* hexagonal N₆Ta₅ (P6₃/mcm), interstitial O (Oᵢ), alternative low-energy configuration, O coordinated to 4 Ta and 6 N, 1.79 Å from the closest Ta site of the defect-free lattice: PBEsol on rescaled r2SCAN geometries (remark: not checked against measurements; the real crystal is probably full of vacancies, unlike this ideal one) energy above the r2SCAN ground-state configuration (O coordinated by 3 Ta and 4 N, ZPE not included) 0.15 eV
* cubic AlSb (F4̄3m), iron on the aluminum sublattice at the Sb-core 30° Shockley partial dislocation, Burgers vector 1/6⟨112⟩, line along ⟨110⟩, glide plane (111), core structure: glide set, with its core atoms paired along the line, one defect per 17.5 Å of line: r2SCAN (remark: this method missed its lab check in Si) defect–dislocation interaction energy at defect charge q = 0, with attraction counted as positive 0.23 eV
* monoclinic O₂Zr, Hf substituting for Zr complexed with N substituting for O (Hf_Zr–N_O), charge +2, spin 1/2, on the O site with 3 Zr at a mean 2.09 Å, about C1 symmetry, nucleus: O with 1 Hf at 2.06 Å and 2 Zr at 2.08 to 2.13 Å, 2.71 Å from the atom with the most spin: r2SCAN on HSE06 geometries electric quadrupole interaction constant eQV_zz/h of O-17 -0.84 MHz, ∫(ρ↑ − ρ↓) dV over the atom's Voronoi cell 0.029 electrons
* clean Ge(100)-p(2×2) surface with asymmetric dimers, Sn atom (bonded to 4 N) of intact adsorbed Sn(NMe2)4, areal coverage of 0.78 per square nanometer: HSE06 ΔSCF on r2SCAN+rVV10 geometries (remark: its lab check passed, but had no case like this; its calibration, in a metal, may not carry over; at best metastable, as a reacted form is lower; less sure, as electrons probably drifted into a level that the hole pulls down) BE(Sn 3d5/2) relative to E_vac of the surface prior to adsorption (single-line experimental calibration) 491.20 eV
* cubic Cu (Fm3̄m), La diffusion via vacancies, substitutional on the Cu site, paired with V_Cu: r2SCAN (remark: this method missed its lab check on differences between solutes) activation energy for diffusion including vacancy formation, thermal equilibrium vacancies 1.11 eV, activation energy of diffusion at a fixed vacancy concentration -0.05 eV
* rearranged form of amorphous Al2O3 with F, recoil ejection of F from the surface, kick along the outward normal to the F atom, which has 1 F-Al bond to the surface and is outermost, 1.11 nm² cell at 0 K: r2SCAN (remark: a learned potential made the glass) initial length of the F–Al bond to the surface 1.65 Å, pre-kick Bader charge of the kicked F -0.85 e, average QTAIM charge of the Al atoms directly bonded to it before the impulse 2.48 e
* a-InGaO (In:Ga = 1:5), Ga atom (neighbours O at 1.86, 1.91, 2.06 and 2.12 Å; H at 1.58 Å; nearest metal Ga at 3.17 Å; 1.58 Å from the defect) at an O vacancy holding one H (charge -1; as H on metal; the missing O was bonded to 3 Ga; nearest metals Ga at 1.6 Å, Ga at 1.8 Å, Ga at 2.5 Å, Ga at 3.4 Å and Ga at 3.6 Å): HSE06 ΔSCF on r2SCAN geometries (remark: not checked against measurements; a learned potential made the glass; metals trap two of the electrons, and in HSE06 such forms are almost never as stable as charge +1; without the cell's charged background, about 0.2 eV higher per unit of positive charge) Ga 2p core-level binding energy shift relative to the Ga average in the defect-free film 0.09 eV
* Cl loss from SiHCl₃* to give SiHCl₂* and Cl* on the Si-terminated (101̄2) facet of NbSi₂ already carrying 13.7 Si adatoms per nm², surface cell area 1.53 nm²: rev-vdW-DF2 (remark: this method missed its lab check on clean surfaces' barriers; the layer has a lower arrangement that the search missed) Ea from the adsorbed reactant 0.81 eV, TS energy vs. gas-phase reactant 0.32 eV
* a-InZnO (In:Zn = 1:3), Zn atom (bonded to 4 O; 2.70 Å from the defect) at interstitial H (charge -1; as a hydroxyl; nearest metals Zn at 2.3 Å, Zn at 2.5 Å, Zn at 2.7 Å, In at 2.7 Å and In at 2.7 Å): r2SCAN (remark: not checked against measurements; a learned potential made the glass; it may ionize in a larger cell; metals trap two of the electrons, and in HSE06 such forms are almost never as stable as charge +1; without the cell's charged background, about 0.2 eV higher per unit of positive charge; with the core hole its sign may differ) initial-state Zn 1s core-level binding energy shift relative to the Zn average in the defect-free film -0.16 eV, initial-state ΔBE(Zn 1s) vs. the same atom without the defect -0.30 eV
* Cl substituting for Si at the metastable form of the coincidence interface of Si-terminated NiSi2(111) with N-terminated TiN(111), one solute atom per 0.88 nm², matched at 7:12 surface cells, rotated by 10.9°, TiN strained by -2.8% and -2.8%: RPBE (remark: the same calculation in r2SCAN missed its lab check; an idealized interface, with no sites tried inside the TiN; the clean interface may be only metastable; the conductor would break within itself first; the fracture surfaces are metastable) Δ(2γ_int) per solute atom in the Rice-Wang model, solute on the NiSi₂ fracture surface (negative = embrittling) -3.00 eV
* OH-terminated α-cristobalite SiO₂(101) with 4.9 OH nm⁻² as single silanols, reaction O-SiHCl2* + H2O2 → O-SiCl2(OH)* + H2O (oxidant's insertion; following O-H* + SiHCl3 → O-SiHCl2* + HCl; the grafted Si is bonded to one O of the surface), 1.63 nm² supercell: HSE06-D3(BJ)//r2SCAN+rVV10 (remark: not checked against measurements; a lower path may exist) activation energy Ea measured from the adsorbed state 1.32 eV, ETS relative to the separated reactants 0.63 eV, backward activation energy from the adsorbed product complex 5.66 eV, overall barrier for reaction and desorption, taken as the largest uphill energy difference from any earlier to any later state 1.32 eV
* a-In–Ga–Zn–O with cation ratio In:Ga:Zn = 1:2:1, metal with the most spin at an O vacancy holding one H (charge 0; with one electron trapped on metals): r2SCAN (remark: not checked against measurements; a learned potential made the glass; this method's Ga and In couplings were 30 to 70% too small in two measured radicals; the isotropic part lacks core polarization; such forms are almost never the stable ones; some sites may ionize in a larger cell) isotropic hyperfine coupling constant of ¹¹⁵In, mean over 10 sites where the atom is In 4690 MHz, isotropic hyperfine coupling constant (hfcc) of indium-115, minimum for the 10 sites in which that atom is indium 2163 MHz, highest ¹¹⁵In Fermi contact hyperfine coupling over 10 sites where the metal in question is In 8107 MHz, scatter (1σ) of the isotropic ¹¹⁵In hyperfine coupling over 10 sites where that is In 2224 MHz
* metal-ferroelectric-metal stack of (111)-oriented Pca2_1 Hf₀.₅Zr₀.₅O₂ and Ir(111) electrodes at zero bias, 6 cation planes thick, ordered alloy, fcc Ir strained to fit the film, abrupt single-domain model, polarization counted from cubic fluorite, with 1/2 O removed for each outermost cation at its top interface, polarized away from the top interface: PBEsol with a finer k-mesh on r2SCAN+rVV10 geometries (remark: the same calculation in HSE06 missed its lab check) n-type Schottky barrier with polarisation pointing away from the interface 1.69 eV, Schottky barrier for electrons ΦBn (P toward the contact) 1.95 eV, hole SBH at the interface on the tail side of the polarization vector 2.31 eV, p-type SBH (polarization into the interface) 2.05 eV
* amorphous Ga2O3, Ga atom (bonded to 5 O; 3.89 Å from the defect) at an O vacancy (charge 0; the missing O was bonded to 3 Ga; nearest metals Ga at 1.4 Å, Ga at 1.5 Å, Ga at 2.8 Å, Ga at 3.2 Å and Ga at 3.3 Å): r2SCAN (remark: such values missed their lab check; a learned potential made the glass) ⁷¹Ga quadrupolar coupling constant C_Q -7.1 MHz, EFG asymmetry parameter η 0.69
* a-InGaO (In:Ga = 2:1), metal with a share of the trapped electrons at an O vacancy (charge 0): HSE06 ΔSCF on r2SCAN geometries (remark: not checked against measurements; a learned potential made the glass; some sites may ionize in a larger cell; some sites aren't minima in HSE06; some sites include a lasting rearrangement of the glass) site-averaged Ga 2p CLS (16 Ga sites, site BE minus mean Ga BE in the defect-free film) -0.44 eV, min. ΔBE(Ga 2p) (16 Ga sites, vs. mean Ga BE of the defect-free film) -0.98 eV, Ga 2p core-level binding energy shift relative to the Ga average in the defect-free film (maximum over 16 sites where the atom is Ga) 0.10 eV, Ga 2p ΔBE spread (1σ over the 16 selected sites that are Ga) 0.28 eV, mean shift in Ga 2p core-electron binding energy (ΔCEBE) across the 12 sites whose first coordination shell is 3 O, measured from the Ga average in the defect-free film -0.44 eV, mean shift in Ga 2p core-electron binding energy (ΔCEBE) across the 4 sites whose first coordination shell is 4 O, measured from the Ga average in the defect-free film -0.44 eV
* isolated Co(ads) at step B (triangular microfacet) of Zn(0001): RPBE (remark: the same calculation in r2SCAN+rVV10 missed its lab check on metal adatoms; the adatom is metastable, as it's lower once it enters or rearranges the surface) Ead at the lower side of the step edge (isolated-atom reference, negative = stable) -2.921 eV
* yttrium aluminum garnet (Al₅O₁₂Y₃), Cu substituting for Al (Cu_Al), at the 16a Wyckoff position with 6 O nearest neighbours, average distance 1.92 Å: HSE06 (remark: this method missed its lab check) lower limit of the stable charge states -2 e
* dimerized silicon (100)-(2×1) with one Si–H bond per dimer atom, reaction Si-H* + SiH2(NMe2)2 → Si-SiH2(NMe2)* + HNMe2 (ligand exchange on a hydrogen-ended surface), 1.18 nm² supercell: rev-vdW-DF2//r2SCAN+rVV10 (remark: not checked against measurements; the by-product is still bonded) energy of the adsorbed products relative to the separated reactants, prior to desorption 0.32 eV
* free-standing HfO₂ slab (parent phase: non-polar orthorhombic Pbcn, orientation: (101), cation layers: 8), H₂O adsorbed on both surfaces at 2 per 41 Å² each, indexed to lattice parameters 4.9, 5.7 and 5.2 Å: r2SCAN+rVV10 (remark: not checked against measurements) energy with respect to the bulk monoclinic (P21/c) phase and isolated H₂O at 0 K 262.6 meV per cation, parent bulk phase energy with the monoclinic (P21/c) bulk set to zero 120.4 meV per cation
* gas-phase dissociation Pt(CO)2(NCMe) → Pt(CO)(NCMe) + CO, NCMe: acetonitrile: ωB97M-V//ωB97X-D3(BJ) (remark: not checked against measurements) bond dissociation energy D_0 0.69 eV
* cyclo[CH₂CH₂CH₂CH₂CH₂CH₂CH₂CH]* + * → cyclo[CH₂CH₂CH₂CH₂CH₂CH₂CHCH]* + H* on Al/Cu-terminated CuAl(001) of the η2 phase, Miller indices referred to axes with b < c < a: optB88-vdW//rev-vdW-DF2 (remark: not checked against measurements) ΔE_rxn (species adsorbed separately) 0.08 eV
* reaction 3/2 [RhCl(CO)2]2(g) + 11/4 Si2H6(g) → Rh3Si4(s) + 3/2 SiCl2(g) + 6 CO(g) + 33/4 H2(g): r2SCAN+rVV10//rev-vdW-DF2 (remark: this method missed its lab check, putting depositions too far uphill) E_elec(products) − E_elec(reactants) -0.66 eV
* process Hf(NH₂)F₄(a) → Hf(HF)(NH)F₃(a) at the Hf/N-terminated HfN(100) surface: RPBE//rev-vdW-DF2 Ea from the adsorbed reactant 2.49 eV
* an O vacancy near the interface of amorphous Al2O3 on monolayer WSe2, 1.7 Å into the amorphous Al2O3 from interface 1: HISS (remark: one site in one model; a metastable level in HSE06; a lower structure may be missing; the same calculation in HSE06 missed its lab check) CTL (+2/+1) referenced to the VBM of single-layer WSe₂ 0.52 eV